Calculated properties

crystal & symmetry & system & theory & ionisation energy [eV] \\
\hline
ScBi2AlO6 & P21/c & (010) surface, 5.6 Å film & DFT-PBEsol & 5.4 \\